Simulation summary

rhombohedral Ni3WO6 (R3) by r2SCAN+U → rigidity modulus 79 GPa, tensile modulus 208 GPa
tetragonal IrPdIn2 (P4/mmm) by r2SCAN+rVV10 → rigidity modulus 61.4 GPa, tensile modulus 164 GPa
tetragonal Lu2PSe (P4/mmm) by r2SCAN+rVV10 → rigidity modulus 67 GPa, tensile modulus 165 GPa
triclinic Ag3CuO6 (P1) by r2SCAN+U → rigidity modulus 42 GPa, tensile modulus 110 GPa
Li4RuSi (P4/nmm) by r²SCAN → rigidity modulus 35 GPa, tensile modulus 81 GPa
hexagonal iron mononitride (FeN) (P6_3mc) by r²SCAN → rigidity modulus 58 GPa, tensile modulus 156 GPa
Ba3SiTe5 (Pnma) by r2SCAN+rVV10 → rigidity modulus 14 GPa, tensile modulus 37 GPa
cubic ThCoSb (F-43m) by r²SCAN → rigidity modulus 51 GPa, tensile modulus 134 GPa
Ta3SiN4 (Pm-3m) by r²SCAN → rigidity modulus 91 GPa, tensile modulus 247 GPa
monoclinic CoNiP6 (C2/m) by r²SCAN → rigidity modulus 104 GPa, tensile modulus 251 GPa
rhombohedral YCr(BO3)2 (R-3) by r2SCAN+U → rigidity modulus 78 GPa, tensile modulus 205 GPa
rhombohedral ZnGaPS (R3m) by r²SCAN → rigidity modulus 46 GPa, tensile modulus 115 GPa